First-principles data

According to r²SCAN+rVV10, InSbTe<sub>3</sub> [Pnma] has a quadrupole coupling size (Sb) of 226 MHz and a highest NQR line (Sb) of 67.7 MHz. At the r2SCAN level, KNaY<sub>2</sub>F<sub>8</sub> [Pmmm] shows a quadrupole coupling size (Na) of 1.70 MHz, a highest NQR line (Na) of 0.850 MHz, a field gradient Vzz (Y) of 2.95 ×10²¹ V/m² and a field gradient's asymmetry (Y) of 0.09. At the r²SCAN+U level, Sr2La2CoW2O12 [R-3m] shows a quadrupole coupling size (La) of 41.1 MHz, a highest NQR line (La) of 8.80 MHz, a field gradient Vzz (Co) of 10.7 ×10²¹ V/m², a field gradient's asymmetry (Co) of 0.00, a quadrupole coupling size (Co) of 109 MHz and a highest NQR line (Co) of 23.3 MHz. At the r2SCAN level, NaMg<sub>3</sub>AlMo<sub>5</sub>O<sub>20</sub> [P-1] shows a quadrupole coupling size (Al) of 4.50 MHz and a highest NQR line (Al) of 1.24 MHz. At the r2SCAN level, VNi4Pt3 [I4/mmm] shows a quadrupole coupling size (Ni) of 5.21 MHz and a highest NQR line (Ni) of 2.95 MHz. According to r²SCAN+rVV10, Ca(SCN)2·4H2O [P3221] has a quadrupole coupling size (S) of 36.6 MHz and a highest NQR line (S) of 18.3 MHz. According to r2SCAN, NaLi<sub>2</sub>AlF<sub>6</sub> [R3] has a quadrupole coupling size (Al) of 0.033 MHz and a highest NQR line (Al) of 0.010 MHz. At the r²SCAN+U level, NaVH3BP2O10 [C2/c] shows a quadrupole coupling size (V) of 9.72 MHz, a highest NQR line (V) of 2.07 MHz, a field gradient Vzz (B) of -0.32 ×10²¹ V/m², a field gradient's asymmetry (B) of 0.64, a quadrupole coupling size (B) of 0.317 MHz and a highest NQR line (B) of 0.169 MHz. According to r2SCAN, BaIrIn2 [Cmcm] has a quadrupole coupling size (In) of 210 MHz and a highest NQR line (In) of 35.1 MHz. According to r2SCAN, CaV<sub>2</sub>As<sub>2</sub> [I4/mmm] has a quadrupole coupling size (V) of 2.83 MHz, a highest NQR line (V) of 0.607 MHz, a field gradient Vzz (As) of 3.40 ×10²¹ V/m², a field gradient's asymmetry (As) of 0.00, a quadrupole coupling size (As) of 25.6 MHz and a highest NQR line (As) of 12.8 MHz. According to r2SCAN, SrMgAg<sub>2</sub>Zn<sub>2</sub> [P-3m1] has a quadrupole coupling size (Zn) of 13.4 MHz and a highest NQR line (Zn) of 4.03 MHz. At the r²SCAN+U level, GdCrRuO<sub>6</sub> [Cc] shows a quadrupole coupling size (Cr) of 25.3 MHz, a highest NQR line (Cr) of 12.7 MHz, a field gradient Vzz (Ru) of 5.74 ×10²¹ V/m², a field gradient's asymmetry (Ru) of 0.36, a quadrupole coupling size (Ru) of 63.9 MHz and a highest NQR line (Ru) of 18.7 MHz. According to r²SCAN+rVV10, Sr<sub>2</sub>MgAg<sub>3</sub>Sb<sub>4</sub> [P-4m2] has a quadrupole coupling size (Mg) of 1.63 MHz and a highest NQR line (Mg) of 0.490 MHz. According to r²SCAN+U, Cs<sub>2</sub>PuCl<sub>4</sub>F<sub>2</sub> [C2/m] has a quadrupole coupling size (Cl) of 11.3 MHz, a highest NQR line (Cl) of 5.75 MHz, a field gradient Vzz (F) of -3.32 ×10²¹ V/m² and a field gradient's asymmetry (F) of 0.93. At the r²SCAN+rVV10 level, K<sub>2</sub>PtAs<sub>2</sub>Se<sub>6</sub> [P-3] shows a quadrupole coupling size (As) of 120 MHz, a highest NQR line (As) of 60.1 MHz, a field gradient Vzz (Se) of -38.5 ×10²¹ V/m² and a field gradient's asymmetry (Se) of 0.66. At the r2SCAN level, Ti<sub>3</sub>V<sub>3</sub>Pd<sub>2</sub> [R32] shows a quadrupole coupling size (V) of 5.48 MHz, a highest NQR line (V) of 1.17 MHz, a field gradient Vzz (Pd) of 0.76 ×10²¹ V/m², a field gradient's asymmetry (Pd) of 0.00, a quadrupole coupling size (Pd) of 12.2 MHz and a highest NQR line (Pd) of 3.65 MHz. At the r²SCAN+U level, Cs<sub>2</sub>Li<sub>2</sub>NiF<sub>6</sub> [C2/m] shows a quadrupole coupling size (Li) of 0.101 MHz, a highest NQR line (Li) of 0.054 MHz, a field gradient Vzz (Ni) of 8.24 ×10²¹ V/m², a field gradient's asymmetry (Ni) of 0.02, a quadrupole coupling size (Ni) of 32.3 MHz and a highest NQR line (Ni) of 16.1 MHz. At the r²SCAN+U level, Na<sub>2</sub>NiCl<sub>2</sub>F<sub>2</sub> [C2/m] shows a quadrupole coupling size (Ni) of 31.0 MHz, a highest NQR line (Ni) of 15.5 MHz, a field gradient Vzz (Cl) of -7.38 ×10²¹ V/m², a field gradient's asymmetry (Cl) of 0.27, a quadrupole coupling size (Cl) of 14.6 MHz and a highest NQR line (Cl) of 7.38 MHz. According to r²SCAN+rVV10, LiGaZrCl<sub>6</sub> [P-31c] has a quadrupole coupling size (Ga) of 1.10 MHz, a highest NQR line (Ga) of 0.549 MHz, a field gradient Vzz (Zr) of -0.125 ×10²¹ V/m², a field gradient's asymmetry (Zr) of 0.00, a quadrupole coupling size (Zr) of 0.531 MHz and a highest NQR line (Zr) of 0.159 MHz. At the r²SCAN+rVV10 level, Nb3SBr3Cl4 [P3m1] shows a quadrupole coupling size (S) of 3.00 MHz, a highest NQR line (S) of 1.50 MHz, a field gradient Vzz (Br) of -12.4 ×10²¹ V/m², a field gradient's asymmetry (Br) of 0.58, a quadrupole coupling size (Br) of 92.7 MHz and a highest NQR line (Br) of 48.9 MHz. At the r2SCAN level, YbMnIrGe2 [I-4m2] shows a quadrupole coupling size (Ge) of 25.6 MHz and a highest NQR line (Ge) of 4.02 MHz. According to r2SCAN, Nb2PdAl3 [P63/mmc] has a quadrupole coupling size (Pd) of 94.3 MHz, a highest NQR line (Pd) of 28.3 MHz, a field gradient Vzz (Al) of -0.98 ×10²¹ V/m², a field gradient's asymmetry (Al) of 0.64, a quadrupole coupling size (Al) of 3.48 MHz and a highest NQR line (Al) of 0.979 MHz. At the r2SCAN level, NiPt<sub>3</sub>Al<sub>2</sub> [Cmmm] shows a quadrupole coupling size (Al) of 1.94 MHz and a highest NQR line (Al) of 0.582 MHz. At the r2SCAN level, Y2ScZn [Imm2] shows a quadrupole coupling size (Zn) of 2.03 MHz and a highest NQR line (Zn) of 0.600 MHz. At the r²SCAN+U level, Bi<sub>2</sub>CoTiO<sub>6</sub> [Pm] shows a quadrupole coupling size (Ti) of 6.66 MHz and a highest NQR line (Ti) of 1.28 MHz. At the r²SCAN+rVV10 level, C<sub>18</sub>H<sub>10</sub>Br<sub>2</sub>N<sub>2</sub>O<sub>4</sub> [P2<sub>1</sub>/c] shows a quadrupole coupling size (Br) of 582 MHz and a highest NQR line (Br) of 292 MHz. At the r²SCAN+U level, NaLaFeWO6 [P21] shows a quadrupole coupling size (La) of 57.3 MHz, a highest NQR line (La) of 12.2 MHz, a field gradient Vzz (Fe) of 16.1 ×10²¹ V/m², a field gradient's asymmetry (Fe) of 0.06, a field gradient Vzz (W) of 15.3 ×10²¹ V/m² and a field gradient's asymmetry (W) of 0.06. At the r²SCAN+rVV10 level, Sr<sub>2</sub>Ga [I4/mmm] shows a quadrupole coupling size (Ga) of 8.32 MHz and a highest NQR line (Ga) of 4.16 MHz. According to r²SCAN+rVV10, C<sub>10</sub>H<sub>12</sub>N<sub>4</sub>O<sub>5</sub>S<sub>2</sub>Zn [C2/c] has a quadrupole coupling size (S) of 30.0 MHz and a highest NQR line (S) of 16.6 MHz. At the r2SCAN level, MgGaAlGe [Pm] shows a quadrupole coupling size (Ga) of 30.1 MHz, a highest NQR line (Ga) of 15.5 MHz, a field gradient Vzz (Al) of -1.09 ×10²¹ V/m², a field gradient's asymmetry (Al) of 0.08, a quadrupole coupling size (Al) of 3.86 MHz and a highest NQR line (Al) of 1.16 MHz. According to r2SCAN, SrIr<sub>3</sub>Al<sub>2</sub> [P6/mmm] has a quadrupole coupling size (Al) of 11.5 MHz and a highest NQR line (Al) of 3.46 MHz. According to r²SCAN+rVV10, C<sub>19</sub>H<sub>20</sub>INO<sub>3</sub> [P1] has a quadrupole coupling size (I) of 143 MHz and a highest NQR line (I) of 41.7 MHz.